First-principles data

Task: estimate the r2SCAN+rVV10 result for tetragonal RbIn3 (P4/nmm).
Answer: ΔH_f -0.22 eV/atom

Task: estimate the r2SCAN result for rhombohedral BaPtF6 (R-3).
Answer: ΔH_f -2.68 eV/atom

Q: What does r2SCAN give for monoclinic Re3BeAlSi4 (Cm)?
A: The ΔH_f is -0.46 eV/atom.

Task: estimate the r2SCAN result for tetragonal LiPbBi2 (P4/mmm).
Answer: ΔH_f -0.14 eV/atom

Task: estimate the r2SCAN+D4 result for trigonal ThH2I2 (P-3m1).
Answer: ΔH_f -1.10 eV/atom

Task: estimate the r2SCAN+rVV10 result for orthorhombic BaAg2SiSe4 (I222).
Answer: ΔH_f -0.92 eV/atom

Task: estimate the r2SCAN+rVV10 result for monoclinic InTeI (P21/c).
Answer: ΔH_f -0.53 eV/atom

Q: What does r2SCAN give for monoclinic K3NbO(HF2)F5 (C2/c)?
A: The ΔH_f is -3.00 eV/atom.

Q: What does PBEsol give for tetragonal Sr2CaCd2 (I4/mmm)?
A: The ΔH_f is -0.27 eV/atom.

Task: estimate the r2SCAN+rVV10 result for La6B2N7 (C2/m).
Answer: ΔH_f -1.58 eV/atom

Q: What does r2SCAN give for monoclinic Ag2HgI4 (P21)?
A: The ΔH_f is -0.31 eV/atom.

Q: What does r2SCAN+rVV10 give for monoclinic TlAsS2 (Cc)?
A: The ΔH_f is -0.31 eV/atom.

Task: estimate the r2SCAN result for Tl8B2Se6BrCl (R3m).
Answer: ΔH_f -0.52 eV/atom

Task: estimate the HSE06 result for rhombohedral InGaO3 (R3m).
Answer: ΔH_f -1.78 eV/atom

Task: estimate the PBEsol result for rhombohedral HfZnPN (R-3m).
Answer: ΔH_f -0.97 eV/atom

Task: estimate the r2SCAN+rVV10 result for orthorhombic CaLa2Bi3 (Immm).
Answer: ΔH_f -1.10 eV/atom